First-principles data

According to r2SCAN on r2SCAN+rVV10 geometries, a surface Al atom (bonded to 3 N, and to C of the adsorbate; level with the adsorbate-free surface's top heavy atom; one of 2 alike) beside adsorbed HfCp(NMe2)3 (with a ligand detached from its metal) on AlN(10-10) (clean surface) (coverage 0.59 × 10¹⁴ cm⁻²) (remark: partly dissociated, with a bond stretched by over 18%; at best metastable, as a reacted form is lower) has an atoms-in-molecules (AIM) charge on Al in the ground state of 2.37 e and a final-state Bader charge of Al, including the core-hole charge of 2.53 e.
At the r2SCAN on r2SCAN+rVV10 geometries level, a surface Al atom (bonded to 4 Al, and to 2 N of the adsorbate; 0.5 Å above the adsorbate-free surface's top heavy atom) beside the adsorbed product of the step N2H4 → NH2* + NH2* (N2H4 dissociates at its N-N bond) on bare Al(111) slab (coverage 0.91 × 10¹⁴ cm⁻²) (remark: the product may have lower forms) shows an atoms-in-molecules (AIM) charge on Al in the ground state of 1.24 e and a final-state Bader charge of Al, including the core-hole charge of 0.36 e.
According to r2SCAN on r2SCAN+rVV10 geometries, an Al atom (bonded to 3 H and N, and to O of the surface) of intact adsorbed AlH3(NEtMe2) on (0001)-oriented α-Al2O3 with its surface hydroxylated to 15.3 bridging OH per nm² (coverage 0.73 × 10¹⁴ cm⁻²) has an atoms-in-molecules (AIM) charge on Al in the ground state of 2.29 e, a final-state Bader charge of Al, including the core-hole charge of 2.31 e and a change in adsorbate Bader electron population from the ground state to the core-hole state (overestimates electron transfer) of 0.20.
According to r2SCAN, a Cu_Al center in rhombohedral LaAlO3 (charge +2, atom: Al with 6 O at 1.86 to 1.99 Å, 3.9 Å from the defect) (remark: the ground state's spin is unsure) has a QTAIM atomic charge of Al in the ground state of 2.52 e and a change in Al Bader charge relative to the perfect crystal of 0.00 e.